Computed values

At the DFT-r2SCAN level, VTa2CN2 (Cm) shows a resistivity at 300 K of 37.7 μΩ cm.
At the DFT-PBEsol level, YCaGe2 (Amm2) (lattice fixed to that of CaYSi2) shows a resistivity at 300 K of 33.4 μΩ cm.
At the DFT-r2SCAN level, Al2CuNi (P-6m2) shows a resistivity at 300 K of 8.1 μΩ cm.
At the DFT-r2SCAN level, IrTaCa (P4/nmm) (lattice fixed to that of CaHfIr) shows a resistivity at 300 K of 17.1 μΩ cm.
At the DFT-r2SCAN level, tetragonal Nb4N3 (remark: doubtful) shows a resistivity at 300 K of 36.1 μΩ cm. Measurements on NbN0.75 (alloy) find a resistivity of 109 μΩ cm (300 K).
At the DFT-PBEsol level, InSr3O (Pm-3m) (ε_biax = +2% in the (001) plane, all other strains zero) shows a resistivity at 300 K of 92.0 μΩ cm.
At the DFT-PBEsol level, RuMoTi2 (Fm-3m) shows a resistivity at 300 K of 9.4 μΩ cm.
According to DFT-PBEsol, Cu2LaSrP2 (P-3m1) (lattice fixed to that of SrLaPt2P2) has a resistivity at 300 K of 55.4 μΩ cm.